Computed values

hybrid DFT (HSE06) predicts that rhombohedral BiMgIn₂O₆ [R3] has a sizes of the largest moments within atomic spheres (O) of 0.18 μB and a sizes of the largest moments within atomic spheres (Bi) of 0.12 μB.